Compound	Symmetry	Functional	Nearest neighbours (Sc–O) [Å]	Nearest neighbours (Sc–Hg) [Å]
HgSc3O	Pm-3m, No. 221	r²SCAN	2.20	3.11